Formula	Symmetry	Theory	Volume [Å³ per atom]
Rb2Ti6O13 (rubidium hexatitanate)	C2/m	r²SCAN	13.0